Computed values

Q: What does DFT (LDA) give for BiSnSbTe4 [R3m]?
A: The calculated gap between filled and empty levels is 0.179 eV and the calculated widest gap near the Fermi level is 0.233 eV.

Task: estimate the HSEsol result for neutral H at an interstitial site in beta-Li3Sb (32 atoms/cell) (remark: doubtful: the moment doesn't fit the electron count, so bands are partly filled on this k-mesh).
Answer: calculated gap between filled and empty levels 0.000 eV, net spin moment of the cell 0.748 μB and largest spin moment on one atom 0.138 μB

Q: What does DFT (r2SCAN) give for Zn3Hg3SeTe5 [P3m1]?
A: The calculated gap between filled and empty levels is 0.187 eV.

Q: What does hybrid DFT (HSE06) give for Ti substituting for Zr in HfZrSi2S2 [P4mm] (1 in 4)?
A: The calculated gap between filled and empty levels is 0.000 eV.